## attack of two HF molecules in water that cleaves the Zr–O bond of Zr(OH)$_3$-OZr(OH)$_3$ (a molecular model of ZrO$_2$), with 3 extra waters treated explicitly, 1 mol L⁻¹ preassembled etchant, metal first coordinates the incoming group
LC-ωPBE-D3(BJ)/SMD//B3LYP-D4 results
remark: this method missed its lab check; includes the metal's uptake of water; the metal may hold too few waters; forms with a further bridge, which can be much lower, were left out
Gibbs energy ΔG at 25 °C of the third intermediate referenced to the separated reactants (uncleaved bond, new ligand other than water at the metal centre): -133.9 kJ mol⁻¹
Gibbs free energy of the fourth transition state (Zr-O bond cleavage) relative to the separated reactants at 25 °C: -128.2 kJ mol⁻¹
ΔG(separated reactants → product complex) at 25 °C: -134.4 kJ mol⁻¹

## aqueous-phase silicon–nitrogen bond scission by two HF in silicon nitride modeled as the Si(NH$_2$)$_3$-N(SiH$_3$)$_2$ cluster, associative reaction path, 1 M etchant as a preformed complex, 3 added explicit waters
PBE0-D3(BJ)/SMD//B3LYP-D4 results
remark: this method missed its lab check
relative Gibbs energy of intermediate 3 (adduct, 25 °C, separated reactants = 0): -92.3 kJ mol⁻¹
fourth transition-state free energy with respect to infinitely separated reactants (2 hydrogen transfers, 25 °C): -18.8 kJ mol⁻¹
ΔG(separated reactants → adduct Int4) at 25 °C: -26.2 kJ mol⁻¹
relative free energy ΔG of the Si–N bond-breaking transition state TS5 at 25 °C (separated reactants taken as zero): -19.3 kJ mol⁻¹
ΔG(separated reactants → product complex) at 25 °C: -103.1 kJ mol⁻¹

## the aqueous cleavage of the Zr-O bond of Zr(OH)3-OSi(OH)3 (a cluster model of a silicate of Zr) by H2O2 (keeping its O-O bond), 3 further explicit waters, etchant at 1 mol/L, a path on which the metal first binds the new group
r2SCAN-D4/SMD//B3LYP-D4 results
remark: this method missed its lab check; includes the metal's uptake of water; the metal may hold too few waters; forms with a further bridge, which can be much lower, were left out
Gibbs energy ΔG at 25 °C of the third intermediate referenced to the separated reactants (uncleaved bond, new ligand other than water at the metal centre): -33.9 kJ mol⁻¹
Gibbs free energy of the fourth transition state (Zr-O bond cleavage) relative to the separated reactants at 25 °C: -21.3 kJ mol⁻¹
ΔG(separated reactants → product complex) at 25 °C: -30.5 kJ mol⁻¹

## aqueous Si–N bond hydrolysis in the silicon nitride model cluster SiF$_3$-N(SiH$_3$)$_2$ with assistance from H$_2$PO$_4$⁻, 3 extra explicit H2O, [etchant] = 1 M, associative pathway
ωB97M-V/C-PCM//B3LYP-D4 results
remark: this method missed its lab check
relative Gibbs energy of intermediate 3 (adduct, 25 °C, separated reactants = 0): -13.5 kJ mol⁻¹
Gibbs free energy change at 25 °C from the separated reactants to transition state 4 (H-transfer step): 20.6 kJ mol⁻¹
ΔG(separated reactants → adduct Int4) at 25 °C: 11.4 kJ mol⁻¹
ΔG(separated reactants → product complex) at 25 °C: -31.5 kJ mol⁻¹